First-principles data

r2SCAN run on GaTi2N (P63/mmc), (10-12) surface plane finished: specific surface energy = 2.15 J m⁻²
r2SCAN run on ZnCu3 (P-6m2) finished: ratio of the two largest principal plasma energies (smaller/larger) = 0.93, solar-weighted absorptance of a planar surface = 20 %, visible light transmittance of a film 10 nm thick = 30 %, −ε′/ε″ (633 nm) = 1.44, 633 nm reflectivity = 79 %, difference in %R between polarizations (λ = 633 nm) = 3 points
Boltzmann equation in r²SCAN, with In's mass set to 69.7 run on In2Ag2TeS3 (C2), temperature: 300, mass of: In, mass: 69.7 finished: wave-like tunneling fraction of the lattice thermal conductivity at 300 K from the Boltzmann transport equation in r2SCAN with the mass of one element altered = 13.90 %, relative weight of four-phonon processes in the scattering of heat-conducting phonons at 300 K after changing the mass of one atomic species (r2SCAN Boltzmann transport) = 28.9 %, phonon MFP at 50% κL accumulation at 300 K from the r2SCAN BTE with the atomic mass of one element modified = 22.4 nm, r2SCAN phonon thermal conductivity in the a direction at 300 K from Boltzmann transport theory with one element's mass artificially altered = 0.86 W/mK, b-direction κph at 300 K from the Peierls–Boltzmann equation at the r²SCAN level, with one element assigned a different atomic mass = 0.66 W/mK, κph ∥ c (300 K, phonon BTE, DFT-r2SCAN, modified mass for one element) = 0.84 W/mK
HSE06 run on zircon-type gadolinium vanadate finished: computed energy gap = 4.52 eV
HSE06 run on CuLa2RbS4 (Cmcm) finished: computed energy gap = 2.06 eV
r2SCAN run on cubic cadmium sulphide (F-43m) finished: high-frequency relative permittivity = 5.49, lowest optical phonon frequency ω_opt(Γ) = 229 cm^-1, max. Gamma-point phonon frequency (incl. LO/TO splitting) = 294 cm^-1; vs experiment: electronic permittivity = 5.27 (zincblende)
HSE06 run on double perovskite Ba2ScTaO6 (Fm-3m), temperature: 300 finished: highest principal lattice thermal conductivity at 300 K from the Peierls–Boltzmann equation with the HSE06 hybrid functional = 6.92 W/mK, isotropic average of κl at 300 K in the absence of isotopic disorder (HSE06 Boltzmann transport calculation) = 6.96 W/mK, four-phonon scattering rate normalized to the total rate for heat-carrying phonons at 300 K (BTE at the HSE06 level) = 9.6 %, MFP below which phonons contribute 50% of κ_lat at 300 K (HSE06, BTE) = 20.0 nm, BTE-calculated a-axis lattice thermal conductivity κL at T = 300 K at the HSE06 level = 6.92 W/mK, lattice thermal conductivity along the b axis at 300 K from the Boltzmann transport equation with HSE06 = 6.92 W/mK
r²SCAN with the coupling to phonons run on CdAu3Li (C2/c) finished: electronic specific heat coefficient γ calculated with r2SCAN = 4.22 mJ/(mol K²)